cesium rubidium hafnium fluoride CsRbHfF$_{6}$ (No. 216) by r²SCAN, of the electrons alone, at long wavelengths -> refractive index 1.421, birefringence 0.000
AsF$_{6}$Na (No. 87) by r²SCAN, of the electrons alone, at long wavelengths -> refractive index 1.317, birefringence 0.002
S$_{3}$Sb$_{2}$ (No. 11) by r²SCAN, of the electrons alone, at long wavelengths -> refractive index 3.092, birefringence 0.806; vs experimental value: S3Sb2 (Pnma): refractive index = 3.308 (at 1550 nm, crystalline state, ellipsometry); S3Sb2 (stibnite, Pnma): size of the birefringence = 0.75 (single crystal, at 589 nm, difference of two measured principal indices)
Bi$_{3}$Br$_{2}$LiO$_{4}$ (No. 38) by r²SCAN, of the electrons alone -> refractive index 2.276, birefringence 0.181
rubidium lithium scandium fluoride Rb$_{2}$LiScF$_{6}$ (No. 225) by r²SCAN, of the electrons alone, at long wavelengths -> refractive index 1.492, birefringence 0.000
cadmium hafnium fluoride CdHfF$_{6}$ (No. 148) by r²SCAN, of the electrons alone, at long wavelengths -> refractive index 1.451, birefringence 0.009
Li4ZnAs2 (R3m) by r²SCAN, of the electrons alone -> refractive index 3.081, birefringence 0.080
GaO$_{3}$Sb (No. 7) by r²SCAN, of the electrons alone -> refractive index 2.068, birefringence 0.172